Calculated properties

Compound; Symmetry; System; Method; Remark; Substitution energy E_sub [eV]
delafossite silver gallate; R-3m; Mo_Ga center, 1/7 substitution; vdW-DF-cx; doubtful: it includes the strain energy of another functional's geometry; 1.59
titanium disilicide; C2/c; Pd_Si center (12-fold site), 1/20 substitution; SCAN+rVV10; doubtful: it includes the strain energy of another functional's geometry; -0.03
AgNCO; P21/m; As_N center, 1/8 substitution; r2SCAN+D3(BJ); -; 1.45
Al4Pt4Sr3; I-42m; Ge_Al center, 1/12 substitution; HSE; -; 0.18
SnSb3; Pmm2; As_Sb center (next to 2 Sb and 4 Sn), 1/24 substitution; PET-MAD-S 1.6 (machine-learned potential); -; -0.01
ordered In0.125Ga0.5Al0.375As; Pm; Fe_Ga center (site 4 of 4), 1/16 substitution; MACE-MPA-0 (machine-learned potential); -; 1.58
TiPdSi; Pnma; Bi substituting for Ti, 1 in 8; r²SCAN; -; 4.22
ordered Mg0.125Hg0.25Zn0.625S; P3m1; Ga_Zn center (site 4 of 5), 1/15 substitution; TM; doubtful: it includes the strain energy of another functional's geometry; 1.04
Ga2Ag3Sr; P6/mmm; Pb_Ga center, 1/12 substitution; GGA-PBEsol; -; 0.71
Zn3Hg4Se2Te5; Cm; Ga_Hg center (site 3 of 4), 1/12 substitution; GGA-PBEsol; -; -0.15
Tl2Pd; I4/mcm; Pt_Pd center, 1/8 substitution; BEEF-vdW; doubtful: it includes the strain energy of another functional's geometry; 0.23
ordered TiPtGe0.25Si0.75; I-42m; Sb_Si center (site 2 of 2), 1/6 substitution; LDA+SOC; -; 1.31
L12 AuCu3; Pm-3m; Re substituting for Au, 1 in 8; r2SCAN+SOC; -; 2.05
AlPd3; P4/mbm; Au_Pd center (site 1 of 3), 1/24 substitution; MS-B86bl; doubtful: it includes the strain energy of another functional's geometry; 0.01
strontium boride; Pm-3m; K_Sr center, 1/8 substitution; r²SCAN; -; 2.63
Nb3Ti3Ge4; C2; Si_Ge center (site 1 of 3), 1/12 substitution; rev-vdW-DF2; doubtful: it includes the strain energy of another functional's geometry; -0.37